Calculated properties

Task: estimate the HSE06 result for CsAsF4 (C2).
Answer: theoretical band gap 6.22 eV

Q: What does HISS give for the (010) BiOsSe surface (P2<sub>1</sub>/c, No. 14) (12.8 Å film)?
A: The theoretical band gap is 0.54 eV.

Q: What does PBEsol give for the (100) Ga<sub>4</sub>InP<sub>5</sub> surface (I-4m2, No. 119) (7.8 Å film)?
A: The theoretical band gap is 1.03 eV.

Task: estimate the r2SCAN result for HfTi3Pt6 (Amm2).
Answer: theoretical band gap 0.00 eV

Q: What does BEEF-vdW give for the (010) Ni<sub>2</sub>CoRu<sub>3</sub> surface (Cm, No. 8) (6.5 Å film)?
A: The theoretical band gap is 0.00 eV.

Q: What does PBEsol give for the (001) surface of YIrO4 (P21/c) (10.8 Å film)?
A: The theoretical band gap is 0.00 eV.

Task: estimate the r2SCAN result for Co4W2SiGe3 (Amm2).
Answer: theoretical band gap 0.00 eV

Task: estimate the HSE12 result for the (11-20) AlPtLa<sub>2</sub> surface (R3m, No. 160) (9.1 Å film).
Answer: theoretical band gap 0.00 eV

Task: estimate the PBEsol result for stannite copper cadmium germanium sulfide.
Answer: theoretical band gap 0.37 eV
Experiment gives Cu2CdGeS4 (wurtz-stannite, Pmn21) a band gap of 2.0 eV (300 K, average or recommended value).

Q: What does HSE06 give for the (11-20) Nb<sub>3</sub>TiC<sub>3</sub> surface (R3m, No. 160) (7.7 Å film)?
A: The theoretical band gap is 0.00 eV.

Task: estimate the r2SCAN result for Al<sub>3</sub>GaIn<sub>3</sub>N<sub>7</sub> (Cm, No. 8).
Answer: theoretical band gap 1.35 eV

Q: What does PBEsol give for the (110) MnP-type vanadium(II) sulfide surface (8.3 Å film)?
A: The theoretical band gap is 0.00 eV.

Q: What does HSE06 give for Fe<sub>5</sub>Mn<sub>2</sub> (P-1, No. 2)?
A: The theoretical band gap is 0.00 eV.

Q: What does PBEsol give for Al<sub>3</sub>Cu<sub>2</sub> (C2/m, No. 12)?
A: The theoretical band gap is 0.00 eV.

Task: estimate the HISS result for the (110) PdNbSi surface (Pnma, No. 62) (9.7 Å film).
Answer: theoretical band gap 0.00 eV

Q: What does r2SCAN give for the (001) Ir<sub>8</sub>W surface (I4/mmm, No. 139) (7.7 Å film)?
A: The theoretical band gap is 0.00 eV.

Q: What does HSE06 give for the (001) TiWO<sub>4</sub> surface (P2<sub>1</sub>, No. 4) (15.2 Å film)?
A: The theoretical band gap is 0.66 eV.

Q: What does HSE03 give for YMoW3Cu3O12 (R-3) (remark: doubtful)?
A: The theoretical band gap is 0.67 eV.

Task: estimate the HSE06 result for the (010) NiFe<sub>4</sub>Mn surface (Amm2, No. 38) (7.1 Å film).
Answer: theoretical band gap 0.00 eV

Task: estimate the HSE06 result for the (110) Fe<sub>4</sub>NbHf<sub>5</sub> surface (P4/mmm, No. 123) (4.4 Å film).
Answer: theoretical band gap 0.00 eV

Q: What does HSE06 give for CoLaBN (P4/nmm, No. 129)?
A: The theoretical band gap is 0.00 eV.

Task: estimate the HSE06 result for a (11-20) surface slab of SnAlBaH (about 11 Å thick (on the ordered crystal's own axes), with F for the outermost H).
Answer: theoretical band gap 0.84 eV

Task: estimate the HISS+SOC result for a two-dimensional structure of Ta<sub>3</sub>TeI<sub>7</sub> (P6<sub>3</sub>mc, No. 186) (2 layers).
Answer: theoretical band gap 0.80 eV

Task: estimate the r²SCAN+D3(BJ) result for the (11-20) Sc<sub>2</sub>NS surface (P6<sub>3</sub>/mmc, No. 194) (5.0 Å film).
Answer: theoretical band gap 0.00 eV

Task: estimate the HSE06 result for the (001) AlAu<sub>2</sub> surface (Pnma, No. 62) (4.4 Å film).
Answer: theoretical band gap 0.00 eV
As measured, bulk AlAu2 (phase not stated) has a band gap of 0 eV (metallic, no gap).

Q: What does HSE06 give for scheelite-type RbO<sub>4</sub>I (remark: doubtful: two programs disagree under PBEsol)?
A: The theoretical band gap is 4.72 eV.

Q: What does WC give for the (110) PtSnGe surface (F-43m, No. 216) (8.8 Å film)?
A: The theoretical band gap is 0.00 eV.

Q: What does r2SCAN give for a (110) film of MnFeAl2 (about 8 Å thick, with Ru for the outermost Fe) (remark: doubtful)?
A: The theoretical band gap is 0.00 eV.

Q: What does LDA give for the (100) surface of SrS3 (P-421m) (13.3 Å film)?
A: The theoretical band gap is 1.35 eV.

Task: estimate the HSE06 result for Ag3Au3Cu (Imm2).
Answer: theoretical band gap 0.00 eV

Q: What does TASK give for Sn<sub>2</sub>Zr<sub>4</sub>CN (P-3m1, No. 164)?
A: The theoretical band gap is 0.00 eV.

Task: estimate the PBEsol result for Ga<sub>4</sub>HgSb<sub>4</sub>Te (Cm, No. 8).
Answer: theoretical band gap 0.00 eV